Simulation summary

- magnesium iridium tantalum oxide (MgIrTaO6) [P42nm, #102]: DFT-r2SCAN ⟨V_Bader⟩(Mg) 4.6 Å³, ⟨V_Bader⟩(Ir) 11.3 Å³, ⟨V_Bader⟩(Ta) 9.1 Å³, ⟨V_Bader⟩(O) 12.5 Å³
- NaAg2SbCl8 [P-1]: r2SCAN+rVV10 shifted to the HSE06 gap calculated absorption onset energy minus bandgap 0.06 eV, direct absorption onset at α = 10 μm⁻¹ 1.73 eV, coefficient of direct absorption for 589 nm light 4.0 per μm, ideal solar cell efficiency for a 0.5 μm thick absorber with direct absorption only 29.5 %